Computed values

r²SCAN+rVV10 with HSE06 band edges run on Td-WTe2 contact to PbI2 monolayer (remark: this method failed a lab check: a barrier's change between two contacts, against spectra) finished: n-type SBH = 0.291 eV
r²SCAN+rVV10 with HSE06 band edges run on Bi2GeO5(110) (Cmc2_1) contacted by Hf5Ge3(10-10) (P6_3/mcm) (remark: this method failed a lab check: a barrier's change between two metals on one substrate) finished: n-type SBH = 0.52 eV
r²SCAN+rVV10 with HSE06 band edges run on P6/mmm TaB2(0001) on Pbcn BiVO4(010) (remark: this method failed a lab check: a barrier's change between two metals on one substrate) finished: n-type SBH = 0.21 eV
r²SCAN with HSE06 band edges run on InAs(001) contacted by Ir (remark: this method failed a lab check: a barrier's change between two contacts on one III–V crystal; this method failed a lab check: a barrier's change between two nitrides or other such compounds on Si or Ge) finished: n-type SBH = -0.14 eV, p-type SBH = 0.39 eV
r²SCAN with hybrid band edges run on InGaP2 covered by amorphous Ti0.8Y0.2O1.9 (remark: a learned potential made the glass; this method failed its lab check) finished: conduction-edge offset (barrier for electrons) = 0.705 eV
r²SCAN+rVV10 with HSE06 band edges run on Rh(001)/AlPO4(10−12) (berlinite type) finished: n-type SBH = 3.45 eV
r²SCAN+rVV10 with HSE06 band edges run on TiN(001) on LiTaO3(11−20) (lithium niobate structure) finished: n-type SBH = 0.98 eV
r²SCAN+rVV10 with HSE06 band edges run on Mo(110)/AlPO4(10−12) (berlinite type) finished: n-type SBH = 3.12 eV
r²SCAN with HSE06 band edges run on InGaAs2(110) contacted by Sr5Si3 (remark: this method failed its lab check) finished: n-type SBH = -0.09 eV, p-type SBH = 0.61 eV
r²SCAN with HSE06 band edges run on In2AsP(001) contacted by TiIr (remark: this method failed its lab check) finished: n-type SBH = -0.23 eV
r²SCAN+rVV10 with HSE06 band edges run on PbBr2(101) (Pnma) contacted by TiB(001) (Pnma) (remark: this method failed a lab check: a barrier's change between two metals on one substrate) finished: n-type SBH = 0.39 eV
r²SCAN with HSE06 band edges run on AlGaN2(0001) contacted by NiGe (remark: this method failed its lab check) finished: n-type SBH = 1.96 eV, p-type SBH = 2.23 eV
r²SCAN+rVV10 with HSE06 band edges run on GeSb2Te4(0001) (R-3m) contacted by Y5Ge3(0001) (P6_3/mcm) (remark: this method failed a lab check: a barrier's change between two metals on one substrate) finished: n-type SBH = 0.12 eV, p-type SBH = 0.00 eV
r²SCAN+rVV10 with HSE06 band edges run on Fm-3m TaC(100) on R-3m Ge4As2Te7(0001) (remark: this method failed a lab check: a barrier's change between two metals on one substrate) finished: n-type SBH = -0.09 eV
r²SCAN+rVV10 with HSE06 band edges run on Pd(111)/AlPO4(10−12) (berlinite type) finished: n-type SBH = 3.70 eV
r²SCAN+rVV10 with HSE06 band edges run on Cu(111) on AlPO4(10−12) (berlinite structure) finished: n-type SBH = 3.16 eV